Computed values

Calculations on ordered Mg$_{0.5}$Zn$_{0.5}$O (P4/nmm, #129) (under 1.5 GPa pressure) with r2SCAN yield a change in volume of -0.808 %. Calculations on ZnPdZr$_{4}$ (P4/mmm, #123) with r2SCAN+D3(BJ) yield a calculated band gap of 0.00 eV. Calculations on La2AuAg3 (Pmm2) with HSE06 yield a volume of 25.1 Å³ per atom. Calculations on BiTaLi$_{2}$O$_{6}$ (R3, #146) (biaxially strained by +1% in the (0001) plane) with MACE-MPA-0 (machine-learned potential) yield an energy relative to the unstrained cell of 1.332 meV/atom and a mean in-plane stress, positive in tension of 1.813 GPa.